tetragonal AuAg$_{2}$Zn (P4/mmm, No. 123), in the unit cell of AuCu$_{2}$Zn by r2SCAN+SOC -> density of states within about 0.2 eV of the Fermi energy 0.252 states/eV per atom
tetragonal Nb$_{3}$Te$_{2}$ (I4/mmm, No. 139), biaxially strained by +2% in the (001) plane by LDA -> density of states within about 0.2 eV of the Fermi energy 0.564 states/eV per atom
tetragonal CaAgMgSi$_{2}$ (I$\bar{4}$m2, No. 119) by LDA -> density of states within about 0.2 eV of the Fermi energy 0.189 states/eV per atom
orthorhombic CaLaIrZn (Amm2, No. 38) by r2SCAN+SOC -> density of states within about 0.2 eV of the Fermi energy 0.636 states/eV per atom, Fermi velocity averaged over the Fermi surface 3.533 10⁵ m/s